Simulation summary

When the (10-1) facet of monoclinic Ge1 K1 S4 Y1 (P2_1) (Y termination above S, from the bulk band edges) is calculated with hybrid DFT (HSE06), the electron affinity (EA) is 2.5 eV. We ran r2SCAN+rVV10 on the (100) facet of triclinic C12H8Hg2I4N6 (P-1) (I termination above H, CH, CH, C, N and Hg, from the bulk band edges) and found that its electron affinity (EA) is 5.2 eV.